Calculated properties

rev-vdW-DF2 predicts that H/WSi2(112) (adatom, Si-terminated tetragonal substrate, preadsorbed Si at 9.6 nm⁻²) (1.24 nm² cell) (remark: the surface itself rearranges) has a shortest bond from adsorbate H to surface Si of 1.50 Å.